{"compound": "polar orthorhombic ZrO2 (space group Pca2_1) with 3.12% of the cations replaced by In and 3.12% by Ta", "system": "stress-free, one quasi-random Zr30InTaO64 cell", "method": "HSE06", "remark": "not checked against measurements", "calculated VBM–CBM gap (counting any defect levels) [eV]": 5.31}
{"compound": "monoclinic (P21/c) Hf0.5Zr0.5O2 with Zn on 9.38% of the cation sites and compensating vacancies on 4.69% of the O sites", "system": "stress-free, one quasi-random Zr15Hf14Zn3O61 cell", "method": "LDA", "remark": "not checked against measurements", "calculated VBM–CBM gap (counting any defect levels) [eV]": 3.57}